crystal & case & method & remark & result \\
\hline
organosilicate glass (SiCOH) with one methyl group to three Si (modelled as Si30C10O55H30) & reaction Si-CH3 + H2O → Si-OH + CH4 of one molecule with one Si-CH3 bond, at one 1.83 Å bond picked for a low transition state, with the attacked Si bonded to 3 O and 1 C, and the leaving C to 3 H and 1 Si at angles of 110°, 111° and 112° to the bond & r2SCAN+rVV10 & this method missed its lab check on reaction energies; the glass is a bond-switching model & ΔG$_r$ (byproduct removed to the gas phase, T = 25 °C, p$_i$ = 1 bar for every gas) -1.25 eV; ΔG$_r$ (byproduct removed to the gas phase, T = 400 °C, p$_i$ = 1 bar for every gas) -1.19 eV; ΔG$_r$ (byproduct removed to the gas phase, T = 900 °C, p$_i$ = 1 bar for every gas) -1.10 eV \\
insertion channel of the gas-phase SiCl$_2$ + SiH$_2$Cl$_2$ reaction leading to SiH$_2$ClSiCl$_3$ & - & ωB97X-D3(BJ) & - & molar reaction entropy Δ$_r$S at T = 298 K and p = 1 bar -163.1 J/(mol K); zero-point energy difference (products minus reactants) 4.7 kJ/mol \\